Simulation summary

K2RuONCl5 (potassium pentachloronitrosylruthenate(II)) (space group Pnma) by r2SCAN shifted to the HSE06 gap → lowest photon energy with direct absorption coefficient α_dir ≥ 1 μm⁻¹ 3.51 eV, computed absorption onset relative to the band gap 0.15 eV, lowest photon energy with direct absorption coefficient α_dir ≥ 10 μm⁻¹ 4.33 eV, α at 589 nm (direct transitions only) 0.00 per μm, theoretical maximum power conversion efficiency of a 0.5 μm thick solar cell from direct absorption 0.8 %
ZnBeTe2 (space group Pmn21) by r2SCAN+rVV10 → modulus of the beryllium nuclear quadrupole coupling e²Qq/h 0.044 MHz, highest zero-field quadrupole resonance frequency of the Be nuclei 0.022 MHz